Calculated properties

crystal, space group, theory, result
ordered HgS₀.₄Se₀.₆, "R3m, rhombohedral", Stillinger-Weber (force field), modulus of rigidity (Hill average) 20.73 GPa; Hill Young's modulus E_H 55.56 GPa; c11 88.42 GPa; c12 44.46 GPa; c13 40.93 GPa; c33 91.05 GPa
LaZnSi, P63/mmc, DFT-LDA, softest optical mode frequency at q = 0 (negative if unstable) 106.9 cm^-1